Computed values

Calculations on SrBaTi2O6 (Fm-3m) with DFT (r2SCAN) (remark: doubtful: it includes the strain energy of another functional's geometry) yield a ΔEf of -3.44 eV atom⁻¹.

Calculations on PbSiI6 (C2) with MACE-MPA-0+D3(BJ) (machine-learned potential) yield a ΔEf of -0.66 eV atom⁻¹.

Calculations on MnCoV2O6 (R3) with PBE+U yield a ΔEf of -2.12 eV atom⁻¹.

Calculations on InGaSbAs (Pmm2) with DFT (PBE) yield a ΔEf of -0.18 eV atom⁻¹.

With SCAN, we obtain for Zr2CN (Pnma) (remark: doubtful: it includes the strain energy of another functional's geometry) a ΔEf of -1.38 eV atom⁻¹.

With LAK, we obtain for ordered InP0.5Sb0.5 (R3m) a ΔEf of -0.33 eV atom⁻¹.

With RPBE, we obtain for Mo3Ag (P2/m) a ΔEf of 0.42 eV atom⁻¹.

Calculations on CdZn5O6 (P3m1) with DFT (PBE) yield a ΔEf of -1.32 eV atom⁻¹.

With revPBE, we obtain for Ba2ScTaO6 (P4/mmm) (remark: doubtful: it includes the strain energy of another functional's geometry) a ΔEf of -3.09 eV atom⁻¹.

Calculations on Sr2HfTiO6 (I4/m) with DFT (PBE) yield a ΔEf of -3.38 eV atom⁻¹.

Calculations on Li2BiSbTe4 (Pmma) with DFT (r2SCAN) yield a ΔEf of -0.48 eV atom⁻¹.

Calculations on V2W2CN3 (Pmm2) with PW91 yield a ΔEf of -0.69 eV atom⁻¹.

With PBEsol+D3, we obtain for BiSbS3 (R3m) a ΔEf of -0.45 eV atom⁻¹.

With DFT (PBEsol), we obtain for W2Nb2C3 (I4/mmm) a ΔEf of -0.24 eV atom⁻¹.

Calculations on MgAs2O5 (Cmcm) with MACE-MPA-0 (machine-learned potential) yield a ΔEf of -1.58 eV atom⁻¹.

Calculations on MgAg2SiS4 (I-4) with DFT (PBEsol) yield a ΔEf of -0.67 eV atom⁻¹.